compound	symmetry	experiment	functional	remark	heat of formation [eV per atom]
ruthenium monosilicide (RuSi)	Pnma, No. 62	RuSi (phase not stated): formation enthalpy -84.098 kJ/mol	r2SCAN-L	-	-0.48
calcium bismuth iodide (Ca₂BiI)	R-3m, No. 166	-	MS0	-	-1.23
Zn-Zr-Ti compound ZnZr₃Ti₂	P4/mmm, No. 123	-	DFT (LDA)	-	-0.05
Mg₄La₂AlInO₂	I4/mmm, No. 139	-	DFT-r2SCAN	-	-1.15
ZrNbC2	R-3m	-	DFT-r2SCAN	-	-0.91
Zr₂GeSnO₈	I-4, No. 82	-	DFT-PBEsol	-	-2.61
BaSrCdAs2	Cmc21	-	DFT-PBEsol	-	-0.99
barium lanthanum tantalum oxide (Ba₂LaTaO₆)	Fm-3m, No. 225	-	DFT-PBEsol	-	-3.14
Mg-Au-Pd compound Mg₆Au₂Pd	P-3m1, No. 164	-	DFT-r2SCAN	-	-0.46
indium gallium nitride (InGa₃N₄)	R3m, No. 160	-	PET-OMat-S (machine-learned potential)	-	-0.32
ZnIn₂S₂Se₂	C2, No. 5	-	SevenNet-0 (machine-learned potential)	-	-0.62
In₄NP₃	P3m1, No. 156	-	vdW-DF3-opt2	-	-0.03
Pd-Au-Sn compound PdAuSn	F-43m, No. 216	-	GAM	-	-0.04
magnesium zinc selenide (MgZnSe₂)	P3m1, No. 156	-	DFT-PBEsol	-	-0.92
MoWAu10	C2/m	-	AM05	doubtful: it includes the strain energy of another functional's geometry	0.32
Ag2ZnSiSTe3	Cm	-	DFT-r2SCAN	-	-0.28